Computed values

With DFT-HSE06, we obtain for GeMgO₄Zn₂ in Pmm2, #25 a lattice constant a of 3.296 Å, a lattice constant b of 6.916 Å, a lattice constant c of 4.736 Å, a density of 4.487 g/cm³, a mean distance to the nearest neighbour of 1.976 Å and a mean distance from O to its 4 nearest neighbours of 1.995 Å. With r2SCAN+D3(BJ), we obtain for SSe₅Zr₃ in P3m1, #156 (biaxial ε_∥ = +1%, (0001) plane) a lattice constant a of 3.806 Å, a lattice constant c of 18.26 Å, a density of 5.077 g/cm³, a mean distance to the nearest neighbour of 2.669 Å, a shortest distance from Zr to its first shell of neighbours of 2.577 Å and a longest distance from Zr to its first shell of neighbours of 2.709 Å. Measurements on Cu2P (phase not stated) find a density of 6.4 g/cm³. Calculations on Cu₂P in Fm3̄m, #225 with DFT-r2SCAN yield a lattice constant a of 5.446 Å, a density of 6.500 g/cm³ and a mean distance to the nearest neighbour of 2.358 Å. Calculations on CGe₃ in R3̄m, #166 (biaxial ε_∥ = +1.6%, (0001) plane) with DFT-r2SCAN yield a lattice constant a of 3.699 Å, a lattice constant c of 35.94 Å, a density of 5.378 g/cm³, a mean distance to the nearest neighbour of 2.137 Å, a shortest distance from C to its first shell of neighbours of 1.992 Å and a longest distance from C to its first shell of neighbours of 2.215 Å.